| compound | space group | method | formation energy [eV/atom] |
|---|---|---|---|
| NiFeO3 | R32 | PBE | -0.99 |